{"compound": "Mg2Y", "space_group": "I4/mmm", "method": "r²SCAN", "Debye temperature derived from elastic moduli [K]": 308.3}
{"compound": "Fe3MgSn2", "space_group": "P6/mmm", "method": "optPBE-vdW", "total magnetic moment per atom [μB per atom]": 0.92}
{"compound": "Hf2N6NbZr3", "space_group": "P3m1", "method": "HSE06", "calculated band gap E_g [eV]": 0.00}
{"compound": "Al4Ca3Zn2", "space_group": "P-62m", "method": "MACE-MPA-0 (machine-learned potential)", "elastic stiffness coefficient c44 [GPa]": 38.41, "Poisson's ratio (Hill)": 0.256, "aggregate compressional wave velocity V_P [km/s]": 5.339, "shear sound speed (polycrystalline) [km/s]": 3.060, "Debye temperature derived from elastic moduli [K]": 363.1}
{"compound": "PbSe2", "space_group": "I4/mcm", "method": "HSE06", "calculated band gap E_g [eV]": 0.24}
{"compound": "B2BaMgS6Sr", "space_group": "Cm", "system": "(100) biaxial strain, ε = +2%", "method": "PBEsol", "min. optical phonon freq. at Γ (imag. as negative) [cm^-1]": -63.16, "direction-averaged optical dielectric constant": 5.284, "long-wavelength refractive index n_∞ averaged over polarisation directions": 2.299}
{"compound": "InN6ScW2", "space_group": "Pm", "method": "SevenNet-0 (machine-learned potential)", "cell volume per atom [Å³/atom]": 14.3}
{"compound": "F6Rb2Zn", "space_group": "Fm-3m", "method": "PBEsol", "cell volume per atom [Å³/atom]": 16.7}
{"compound": "KLi2S3SbSe", "space_group": "Cm", "method": "r²SCAN", "heat of formation [eV per atom]": -1.02}
{"compound": "Ge2Se5Sn4Te", "space_group": "P3m1", "system": "-1.5% biaxial strain in (11-20), no Poisson relaxation", "method": "N12", "remark": "without LO-TO splitting", "highest phonon wavenumber at q = 0 (without LO–TO splitting) [cm^-1]": 176}
{"compound": "CuLi5O4", "space_group": "C2/m", "method": "HSE12s", "calculated lowest direct bandgap [eV]": 3.566}
{"compound": "Si6TaW2", "space_group": "Fmmm", "method": "optB88-vdW", "remark": "doubtful: it includes the strain energy of another functional's geometry", "heat of formation [eV per atom]": -0.20}